Relaxed structures from a DFT study of Hf(cyclo[CCHCHCHCH])Cp(NH) adsorbed on Hf/N-terminated HfN(100)

They can include metastable forms and reference structures, such as a clean host or a free molecule. Learned potentials proposed many of the starting structures, and made any amorphous part.

A slab (C10H10Hf61N61), relaxed in rev-vdW-DF2 with the first 60 atoms held:
142
Lattice="13.205 0 0 -6.2141 11.6514 0 0 0 25" pbc="T T F"
N 0.01 0 6
Hf 8.166 0.388 6
N 3.117 0.777 6
Hf 11.273 1.165 6
N 6.224 1.554 6
Hf 1.175 1.942 6
N 9.331 2.33 6
Hf 4.282 2.719 6
N -0.767 3.107 6
Hf 7.389 3.495 6
N 2.34 3.884 6
Hf 10.496 4.272 6
N 5.447 4.661 6
Hf 0.398 5.049 6
N 8.554 5.437 6
Hf 3.505 5.826 6
N -1.544 6.214 6
Hf 6.613 6.603 6
N 1.563 6.991 6
Hf -3.485 7.379 6
N 4.671 7.768 6
Hf -0.378 8.156 6
N 7.778 8.544 6
Hf 2.729 8.933 6
N -2.32 9.321 6
Hf 5.836 9.71 6
N 0.787 10.098 6
Hf -4.262 10.486 6
N 3.894 10.875 6
Hf -1.155 11.263 6
Hf 0.01 0 8.265
N 8.166 0.388 8.265
Hf 3.117 0.777 8.265
N 11.273 1.165 8.265
Hf 6.224 1.554 8.265
N 1.175 1.942 8.265
Hf 9.331 2.33 8.265
N 4.282 2.719 8.265
Hf -0.767 3.107 8.265
N 7.389 3.495 8.265
Hf 2.34 3.884 8.265
N 10.496 4.272 8.265
Hf 5.447 4.661 8.265
N 0.398 5.049 8.265
Hf 8.554 5.437 8.265
N 3.505 5.826 8.265
Hf -1.544 6.214 8.265
N 6.613 6.603 8.265
Hf 1.563 6.991 8.265
N -3.485 7.379 8.265
Hf 4.671 7.768 8.265
N -0.378 8.156 8.265
Hf 7.778 8.544 8.265
N 2.729 8.933 8.265
Hf -2.32 9.321 8.265
N 5.836 9.71 8.265
Hf 0.787 10.098 8.265
N -4.262 10.486 8.265
Hf 3.894 10.875 8.265
N -1.155 11.263 8.265
Hf 8.175 0.364 10.514
Hf 11.26 1.14 10.532
Hf 1.175 1.942 10.525
Hf 4.283 2.714 10.531
Hf 7.384 3.491 10.536
Hf 10.493 4.272 10.522
Hf 0.405 5.055 10.538
Hf 3.506 5.829 10.525
Hf 6.609 6.601 10.54
Hf -3.488 7.381 10.534
Hf -0.373 8.162 10.514
Hf 5.82 9.713 10.521
N 0.783 10.099 10.541
Hf -4.26 10.484 10.531
Hf -1.147 11.255 10.491
N 3.119 0.773 10.577
N 6.228 1.542 10.61
N 9.325 2.32 10.573
N -0.774 3.1 10.576
N 2.344 3.883 10.563
N 5.443 4.656 10.57
N 8.555 5.434 10.556
N -1.541 6.219 10.568
N 1.566 7.003 10.584
N 4.663 7.777 10.598
N 7.773 8.549 10.582
N -2.317 9.321 10.6
N 3.901 10.879 10.576
N -6.206 11.646 10.574
Hf 2.724 8.956 10.655
Hf 0.023 0.004 12.715
N 8.176 0.41 12.725
Hf 3.122 0.769 12.734
Hf 9.328 2.347 12.712
Hf -0.763 3.108 12.717
Hf 2.343 3.866 12.71
Hf 5.456 4.642 12.719
Hf 8.547 5.434 12.715
Hf -1.566 6.205 12.71
Hf 7.793 8.537 12.723
N -1.188 11.28 12.664
N 11.284 1.183 12.835
Hf 6.209 1.524 12.794
N 3.504 5.806 12.827
Hf 1.535 6.954 12.773
Hf 4.697 7.741 12.764
N -0.401 8.125 12.757
Hf -2.306 9.34 12.79
N 5.859 9.709 12.79
Hf 0.717 10.114 12.799
N 1.172 1.938 12.861
N 4.283 2.708 12.854
N 7.388 3.478 12.872
N 10.492 4.268 12.854
N 0.394 5.038 12.866
N 6.61 6.599 12.879
N -3.48 7.378 12.871
N 2.71 8.949 12.915
N -4.265 10.484 12.856
Hf 3.901 10.905 12.978
Hf 2.484 9.144 15.099
C 0.463 10.265 15.139
N 3.746 10.708 15.077
H 1.597 5.956 15.236
C 6.545 0.054 15.309
C -0.905 9.79 15.298
H 7.404 0.727 15.384
H -1.179 8.732 15.367
H 4.255 6.466 15.452
C 5.205 0.403 15.605
C -1.777 10.863 15.601
C 2.053 6.764 15.819
H 4.288 11.196 15.793
H 4.847 1.395 15.888
H -2.83 10.777 15.875
C 3.462 7.015 15.959
C 1.377 7.575 16.772
H 0.301 7.628 16.916
C 3.628 7.978 16.994
H 4.578 8.383 17.336
C 2.343 8.319 17.494
H 2.128 9.049 18.271

A slab (C10H10Hf61N61), relaxed in rev-vdW-DF2 with the first 60 atoms held:
142
Lattice="13.205 0 0 -6.2141 11.6514 0 0 0 25" pbc="T T F"
N 0.01 0 6
Hf 8.166 0.388 6
N 3.117 0.777 6
Hf 11.273 1.165 6
N 6.224 1.554 6
Hf 1.175 1.942 6
N 9.331 2.33 6
Hf 4.282 2.719 6
N -0.767 3.107 6
Hf 7.389 3.495 6
N 2.34 3.884 6
Hf 10.496 4.272 6
N 5.447 4.661 6
Hf 0.398 5.049 6
N 8.554 5.437 6
Hf 3.505 5.826 6
N -1.544 6.214 6
Hf 6.613 6.603 6
N 1.563 6.991 6
Hf -3.485 7.379 6
N 4.671 7.768 6
Hf -0.378 8.156 6
N 7.778 8.544 6
Hf 2.729 8.933 6
N -2.32 9.321 6
Hf 5.836 9.71 6
N 0.787 10.098 6
Hf -4.262 10.486 6
N 3.894 10.875 6
Hf -1.155 11.263 6
Hf 0.01 0 8.265
N 8.166 0.388 8.265
Hf 3.117 0.777 8.265
N 11.273 1.165 8.265
Hf 6.224 1.554 8.265
N 1.175 1.942 8.265
Hf 9.331 2.33 8.265
N 4.282 2.719 8.265
Hf -0.767 3.107 8.265
N 7.389 3.495 8.265
Hf 2.34 3.884 8.265
N 10.496 4.272 8.265
Hf 5.447 4.661 8.265
N 0.398 5.049 8.265
Hf 8.554 5.437 8.265
N 3.505 5.826 8.265
Hf -1.544 6.214 8.265
N 6.613 6.603 8.265
Hf 1.563 6.991 8.265
N -3.485 7.379 8.265
Hf 4.671 7.768 8.265
N -0.378 8.156 8.265
Hf 7.778 8.544 8.265
N 2.729 8.933 8.265
Hf -2.32 9.321 8.265
N 5.836 9.71 8.265
Hf 0.787 10.098 8.265
N -4.262 10.486 8.265
Hf 3.894 10.875 8.265
N -1.155 11.263 8.265
Hf 8.165 0.393 10.531
Hf 11.273 1.165 10.525
Hf 1.188 1.967 10.532
Hf 4.274 2.743 10.514
Hf 7.38 3.503 10.492
Hf 10.493 4.274 10.531
N 5.451 4.659 10.542
Hf 0.414 5.045 10.521
Hf 6.607 6.596 10.514
Hf -3.483 7.378 10.534
Hf -0.375 8.157 10.54
Hf 2.727 8.929 10.526
Hf 5.829 9.704 10.537
Hf -4.259 10.486 10.522
Hf -1.15 11.268 10.536
N 0.017 0.007 10.576
N 3.123 0.787 10.574
N 6.22 1.565 10.61
N 9.329 2.334 10.577
N -0.765 3.112 10.574
N 2.333 3.879 10.575
N 8.551 5.438 10.6
N -1.539 6.21 10.582
N 1.571 6.981 10.598
N 4.667 7.756 10.584
N 7.775 8.539 10.568
N -2.321 9.325 10.556
N 0.791 10.102 10.57
N 3.89 10.875 10.564
Hf 3.509 5.802 10.656
Hf 0.006 -0.001 12.717
Hf 3.12 0.76 12.712
Hf 9.326 2.338 12.734
N 4.272 2.696 12.726
Hf -0.781 3.103 12.715
N 7.422 3.479 12.666
Hf -1.56 6.222 12.723
Hf 7.8 8.554 12.71
Hf -2.313 9.324 12.715
Hf 0.778 10.117 12.719
Hf 3.891 10.892 12.711
Hf 6.239 1.583 12.793
N 1.163 1.923 12.835
Hf 5.516 4.645 12.8
N 0.375 5.05 12.79
Hf 8.54 5.419 12.791
N 6.634 6.634 12.756
Hf 1.537 7.018 12.765
Hf 4.699 7.805 12.772
N 2.73 8.953 12.828
N 8.165 0.399 12.854
N 11.276 1.169 12.861
N 10.499 4.275 12.856
N 3.523 5.809 12.915
N -3.492 7.381 12.871
N -0.376 8.159 12.879
N 5.84 9.72 12.867
N -4.258 10.49 12.854
N -1.154 11.28 12.872
Hf 2.332 3.853 12.976
N 2.485 4.044 15.076
C 5.765 4.499 15.14
Hf 3.741 5.613 15.1
C 5.907 3.059 15.313
C 7.13 4.984 15.299
H 4.652 8.781 15.29
H 5.052 2.382 15.389
H 7.398 6.043 15.366
H 1.984 8.306 15.443
C 7.248 2.72 15.61
C 8.009 3.916 15.604
H 1.941 3.557 15.79
H 7.613 1.731 15.895
H 9.061 4.01 15.879
C 4.172 7.978 15.859
C 2.758 7.741 15.962
C 4.817 7.148 16.818
C 2.556 6.769 16.982
H 5.888 7.08 16.987
H 1.595 6.37 17.295
C 3.825 6.407 17.508
H 4.011 5.666 18.281

A slab (C10H10Hf61N61), relaxed in rev-vdW-DF2 with the first 60 atoms held:
142
Lattice="13.205 0 0 -6.2141 11.6514 0 0 0 25" pbc="T T F"
N 0.01 0 6
Hf 8.166 0.388 6
N 3.117 0.777 6
Hf 11.273 1.165 6
N 6.224 1.554 6
Hf 1.175 1.942 6
N 9.331 2.33 6
Hf 4.282 2.719 6
N -0.767 3.107 6
Hf 7.389 3.495 6
N 2.34 3.884 6
Hf 10.496 4.272 6
N 5.447 4.661 6
Hf 0.398 5.049 6
N 8.554 5.437 6
Hf 3.505 5.826 6
N -1.544 6.214 6
Hf 6.613 6.603 6
N 1.563 6.991 6
Hf -3.485 7.379 6
N 4.671 7.768 6
Hf -0.378 8.156 6
N 7.778 8.544 6
Hf 2.729 8.933 6
N -2.32 9.321 6
Hf 5.836 9.71 6
N 0.787 10.098 6
Hf -4.262 10.486 6
N 3.894 10.875 6
Hf -1.155 11.263 6
Hf 0.01 0 8.265
N 8.166 0.388 8.265
Hf 3.117 0.777 8.265
N 11.273 1.165 8.265
Hf 6.224 1.554 8.265
N 1.175 1.942 8.265
Hf 9.331 2.33 8.265
N 4.282 2.719 8.265
Hf -0.767 3.107 8.265
N 7.389 3.495 8.265
Hf 2.34 3.884 8.265
N 10.496 4.272 8.265
Hf 5.447 4.661 8.265
N 0.398 5.049 8.265
Hf 8.554 5.437 8.265
N 3.505 5.826 8.265
Hf -1.544 6.214 8.265
N 6.613 6.603 8.265
Hf 1.563 6.991 8.265
N -3.485 7.379 8.265
Hf 4.671 7.768 8.265
N -0.378 8.156 8.265
Hf 7.778 8.544 8.265
N 2.729 8.933 8.265
Hf -2.32 9.321 8.265
N 5.836 9.71 8.265
Hf 0.787 10.098 8.265
N -4.262 10.486 8.265
Hf 3.894 10.875 8.265
N -1.155 11.263 8.265
Hf 8.16 0.395 10.53
Hf 11.273 1.164 10.52
Hf 1.188 1.952 10.539
Hf 4.284 2.728 10.477
Hf 7.372 3.49 10.527
Hf 10.496 4.268 10.524
Hf 0.412 5.054 10.533
Hf 6.583 6.599 10.517
Hf -3.49 7.383 10.525
Hf -0.374 8.152 10.533
Hf 2.739 8.912 10.528
Hf 5.822 9.687 10.532
Hf -4.262 10.495 10.527
Hf -1.159 11.277 10.527
N 3.119 0.783 10.588
N 6.218 1.555 10.587
N 9.326 2.332 10.569
N -0.76 3.108 10.568
N 2.348 3.896 10.597
N 5.446 4.659 10.61
N 8.539 5.435 10.578
N -1.544 6.213 10.559
N 1.571 6.991 10.578
N 4.675 7.77 10.582
N 7.77 8.541 10.566
N -2.318 9.329 10.572
N 0.788 10.098 10.579
N 3.89 10.87 10.574
N -6.205 11.649 10.581
Hf 3.507 5.841 10.656
N 4.284 2.702 12.616
Hf 0.015 0.005 12.721
Hf 9.33 2.325 12.716
Hf -0.777 3.112 12.713
Hf 8.557 5.441 12.709
Hf -1.573 6.205 12.702
Hf 7.793 8.548 12.708
Hf -2.333 9.321 12.716
Hf 0.78 10.123 12.712
Hf 3.888 10.886 12.714
Hf 3.134 0.796 12.784
Hf 6.204 1.563 12.798
N 1.156 1.93 12.842
N 7.412 3.497 12.796
Hf 2.35 3.828 12.811
N 0.362 5.037 12.824
N 6.638 6.585 12.774
Hf 1.492 7.003 12.794
N -0.406 8.174 12.844
N 2.713 8.967 12.795
N 5.846 9.729 12.834
N -1.157 11.249 12.821
N 8.159 0.392 12.87
N 11.271 1.165 12.851
N 10.488 4.267 12.857
Hf 5.426 4.599 12.86
N 3.503 5.856 12.872
N -3.498 7.38 12.863
N -4.263 10.495 12.861
Hf 4.708 7.786 12.974
N 4.687 7.475 15.045
Hf 3.307 6.001 15.093
H 0.357 7.364 15.084
C 5.472 3.321 15.228
C 4.158 3.901 15.205
C 4.006 1.551 15.342
C 5.394 1.89 15.297
C 3.263 2.757 15.281
H 2.181 2.808 15.444
H 6.4 3.882 15.374
H 3.617 0.564 15.616
H 6.202 1.223 15.615
H 0.456 4.715 15.668
C 1.1 6.868 15.719
H 4.958 8.111 15.798
C 1.075 5.487 16.121
H 2.259 8.601 16.549
C 2.015 7.542 16.591
C 2.002 5.32 17.174
C 2.58 6.589 17.468
H 2.25 4.381 17.663
H 3.338 6.784 18.223

A slab (C10H10Hf61N61), relaxed in rev-vdW-DF2 with the first 60 atoms held:
142
Lattice="13.205 0 0 -6.2141 11.6514 0 0 0 25" pbc="T T F"
N 0.01 0 6
Hf 8.166 0.388 6
N 3.117 0.777 6
Hf 11.273 1.165 6
N 6.224 1.554 6
Hf 1.175 1.942 6
N 9.331 2.33 6
Hf 4.282 2.719 6
N -0.767 3.107 6
Hf 7.389 3.495 6
N 2.34 3.884 6
Hf 10.496 4.272 6
N 5.447 4.661 6
Hf 0.398 5.049 6
N 8.554 5.437 6
Hf 3.505 5.826 6
N -1.544 6.214 6
Hf 6.613 6.603 6
N 1.563 6.991 6
Hf -3.485 7.379 6
N 4.671 7.768 6
Hf -0.378 8.156 6
N 7.778 8.544 6
Hf 2.729 8.933 6
N -2.32 9.321 6
Hf 5.836 9.71 6
N 0.787 10.098 6
Hf -4.262 10.486 6
N 3.894 10.875 6
Hf -1.155 11.263 6
Hf 0.01 0 8.265
N 8.166 0.388 8.265
Hf 3.117 0.777 8.265
N 11.273 1.165 8.265
Hf 6.224 1.554 8.265
N 1.175 1.942 8.265
Hf 9.331 2.33 8.265
N 4.282 2.719 8.265
Hf -0.767 3.107 8.265
N 7.389 3.495 8.265
Hf 2.34 3.884 8.265
N 10.496 4.272 8.265
Hf 5.447 4.661 8.265
N 0.398 5.049 8.265
Hf 8.554 5.437 8.265
N 3.505 5.826 8.265
Hf -1.544 6.214 8.265
N 6.613 6.603 8.265
Hf 1.563 6.991 8.265
N -3.485 7.379 8.265
Hf 4.671 7.768 8.265
N -0.378 8.156 8.265
Hf 7.778 8.544 8.265
N 2.729 8.933 8.265
Hf -2.32 9.321 8.265
N 5.836 9.71 8.265
Hf 0.787 10.098 8.265
N -4.262 10.486 8.265
Hf 3.894 10.875 8.265
N -1.155 11.263 8.265
Hf 8.174 0.351 10.52
Hf 11.256 1.137 10.529
Hf 1.172 1.944 10.521
Hf 4.275 2.718 10.523
Hf 7.394 3.493 10.523
Hf 10.498 4.269 10.523
Hf 0.404 5.056 10.534
Hf 3.503 5.84 10.529
Hf 6.599 6.608 10.537
Hf -3.482 7.372 10.523
Hf -0.356 8.171 10.521
Hf 5.804 9.709 10.52
Hf -4.264 10.488 10.525
Hf -1.138 11.25 10.521
N 3.12 0.773 10.566
N 6.229 1.546 10.574
N 9.328 2.315 10.576
N -0.774 3.096 10.575
N 2.339 3.89 10.563
N 5.445 4.659 10.557
N 8.552 5.437 10.566
N -1.534 6.22 10.565
N 1.571 7.005 10.613
N 4.664 7.773 10.562
N 7.771 8.546 10.568
N -2.317 9.318 10.566
N 0.788 10.097 10.561
N 3.897 10.881 10.572
N 6.992 11.646 10.572
Hf 2.732 8.954 10.657
Hf 0.023 -0.001 12.713
Hf 3.112 0.774 12.71
Hf 6.212 1.565 12.708
Hf 9.326 2.339 12.714
Hf -0.763 3.113 12.715
Hf 2.341 3.867 12.712
Hf 5.448 4.639 12.7
Hf 8.555 5.431 12.715
Hf -1.559 6.205 12.709
Hf 7.798 8.545 12.702
Hf -2.332 9.317 12.709
N 8.144 0.41 12.784
N 11.283 1.18 12.811
N 3.513 5.797 12.817
N 6.632 6.587 12.831
Hf 1.546 6.953 12.798
Hf 4.702 7.738 12.77
N -0.402 8.138 12.783
N 5.871 9.702 12.779
N -1.184 11.28 12.798
N 1.167 1.939 12.855
N 4.277 2.712 12.858
N 7.389 3.487 12.858
N 10.495 4.264 12.856
N 0.394 5.044 12.872
N -3.483 7.373 12.857
Hf 0.727 10.122 12.888
N -4.264 10.484 12.863
N 2.737 8.916 13.038
Hf 3.906 10.879 13.028
H 5.662 7.106 14.745
N 3.867 10.772 15.04
C 0.598 9.943 15.131
C 4.881 7.48 15.424
H -0.139 7.823 15.393
Hf 2.772 9.009 15.363
H 3.406 5.775 15.462
C 0.365 8.688 15.824
H 4.158 11.386 15.802
H 7.781 0.145 15.925
C 3.79 6.68 15.926
C 1.206 10.787 16.115
H 5.884 9.286 16.275
C 5.13 8.51 16.375
C 3.383 7.237 17.148
C 0.844 8.779 17.148
C 1.393 10.079 17.326
C 4.199 8.384 17.419
H 2.598 6.849 17.786
H 0.78 8.009 17.913
H 1.842 10.463 18.241
H 4.119 9.033 18.288
